Calculated properties

Calculations on a (010) slab of HfTiZnN [Cmcm] with r2SCAN meta-GGA yield a workfunction of 4.78 eV.
Calculations on a (112) slab of MgFePt6 [P4/mmm] with r2SCAN meta-GGA yield a workfunction of 5.08 eV.
With r2SCAN meta-GGA, we obtain for a (111) slab of B2 MnNi [Pm-3m] a workfunction of 4.01 eV.
With r2SCAN meta-GGA, we obtain for the (101) surface of FeCoAl2 [P4/mmm] a workfunction of 4.46 eV.